When a (010)-oriented Cu2SiS3 surface in Fdd2, orthorhombic (5.5 Å thick) is calculated with HSE06 hybrid DFT, the ionization potential is 6.1 eV. We ran r2SCAN meta-GGA on a (100)-oriented ordered In0.4Ga0.4Al0.2N surface in C2, monoclinic (14.8 Å thick) and found that its ionization potential is 5.4 eV. When a (100) thin film of Fe2O3 (~10 Å thick, outermost Fe replaced by V) is calculated with r2SCAN meta-GGA (remark: doubtful), the ionization potential is 4.9 eV. When a (010)-oriented FeSeS surface in P2_1/c, monoclinic (5.5 Å thick) is calculated with HISS (remark: doubtful: the k-points may have missed a band edge, or a crossing of bands), the ionization potential is 6.2 eV. We ran HISS+SOC on a (11-20)-oriented HgBiAs surface in P3m1, trigonal (6.1 Å thick) (remark: doubtful: this k-mesh is coarse for a metal) and found that its ionization potential is 4.7 eV. We ran DFT (PBEsol) on a (010)-oriented Sn3GeSi2 surface in Cm, monoclinic (6.4 Å slab, dangling bonds saturated with H) and found that its ionization potential is 4.6 eV. When a (100)-oriented ordered ZnSn0.5Ge0.5As2 surface in I-4, tetragonal (14.4 Å thick) is calculated with HSE06 hybrid DFT, the ionization potential is 5.4 eV. We ran vdW-DF3-opt1 on a (11-20)-oriented LaAuZnAs2 surface in P3m1, trigonal (4.3 Å thick) and found that its ionization potential is 4.2 eV. When a (010)-oriented orthorhombic ZnSnN2 surface in Pna2_1, orthorhombic (10.1 Å thick) is calculated with r2SCAN meta-GGA, the ionization potential is 5.6 eV. We ran DFT (PBEsol) on a (010)-oriented Pb3SnS4 surface in P2_1/m, monoclinic (4.1 Å thick) and found that its ionization potential is 4.7 eV. When the (100) surface of CsAlCl4 in Pnma (17.5 Å film) is calculated with r2SCAN+rVV10, the ionization potential is 7.2 eV. We ran HSE06 hybrid DFT on a (100) thin film of ordered Hg0.5Zn0.5Se (~11 Å slab cut parallel to {10-10} of the hexagonal parent structure, with Te occupying the outermost Se sites) and found that its ionization potential is 5.3 eV. When a (001)-oriented RbAuBr4 surface in P2_1/c, monoclinic (13.1 Å thick) is calculated with r2SCAN meta-GGA, the ionization potential is 7.0 eV. When a 2D sheet of SiSSe in P2_1/c, monoclinic (layer count 2) is calculated with LAK, the ionization potential is 6.5 eV. We ran r2SCAN+rVV10 on the (001) surface of Sr2VN3 in C2/c (18.3 Å film) and found that its ionization potential is 4.0 eV. We ran r2SCAN+D4 on a (11-20)-oriented BaCdOPo surface in P6_3mc, hexagonal (6.7 Å thick) and found that its ionization potential is 4.7 eV. When the (11-20) surface of PbSnO3 in R-3 (10.9 Å film) is calculated with r2SCAN meta-GGA, the ionization potential is 6.5 eV. We ran HSEsol on the (001) surface of NiWO4 in P21/c (5.0 Å film) and found that its ionization potential is 8.1 eV. When a (11-20)-oriented ZnReF6 surface in R-3, rhombohedral (12.9 Å thick) is calculated with r2SCAN meta-GGA, the ionization potential is 6.2 eV. We ran r2SCAN meta-GGA on a (100)-oriented BeHgS2 surface in Pmn2_1, orthorhombic (5.5 Å thick) and found that its ionization potential is 6.4 eV. We ran HSE06 hybrid DFT on a (100)-oriented Cs2CuAuCl6 surface in I4/mmm, tetragonal (10.7 Å thick) and found that its ionization potential is 6.5 eV. We ran r2SCAN+D3(BJ)-ATM on the (001) surface of InGaAl2O6 in C2/c (10.4 Å film) and found that its ionization potential is 7.2 eV. We ran EV93 on a (010)-oriented Ag2SiTe3 surface in P2_1/c, monoclinic (3.6 Å thick) and found that its ionization potential is 4.8 eV. We ran r2SCAN meta-GGA on the (100) surface of Cu2CdGeS4 in I-42m (8.2 Å film) and found that its ionization potential is 5.8 eV.